EuGeSi in P-3m1 by DFT (r2SCAN) -> density 6.26 g/cm³, energy above competing phases 21 meV/atom, cohesive energy 4.15 eV/atom, states at Fermi level 0.24 per eV per atom
HfTi8C in Cmmm by DFT (r2SCAN) -> density 5.74 g/cm³, energy above competing phases 52 meV/atom, cohesive energy 5.32 eV/atom, states at Fermi level 0.58 per eV per atom